DFT results

r2SCAN+SOC run on Bi3InTe6 in R3m, valence-band holes (remark: The undoped crystal's own electrons and holes change the coefficient by 10 μV/K or more up to 10¹⁹ per cm³ at 300 K, up to 10²⁰ at 600 K and up to 10²⁰ at 900 K, and the second set's often at heavier doping and lower temperature too. Those values, of which some even have their sign reversed, hang on the gap, and on giving electrons and holes the same relaxation time. r2SCAN usually makes a gap too narrow. HSE06 gives these bands a gap of 0.03 eV) finished: peak thermoelectric power factor per relaxation time at room temperature = 4.0 ×10¹⁰ W/(m K² s)